Simulation summary

HSE06+D3(BJ) gives a missing W atom near the interface between an amorphous HfO2 overlayer and monolayer WSe2 (3.2 Å into the 2D WSe2 monolayer from interface 1, 6 Se nearest neighbours) (remark: one site in one model; a metastable level; the carrier is trapped on other atoms nearby; the defect moves or rebonds away from this site; this method missed its lab check) a vertical charge transition level (+1 → 0, at the charge-+1 geometry) above the valence band edge of monolayer WSe2 of 0.94 eV, an E_rel (q: +1 → 0, after the vertical transition) of 0.18 eV, a vertical charge transition level (0 → +1, at the charge-0 geometry) above the valence band edge of monolayer WSe2 of 0.52 eV, an E_rel (q: 0 → +1, after the vertical transition) of 0.24 eV and a mass-weighted distortion ΔQ (+1/0) of 2.3 amu^½ Å.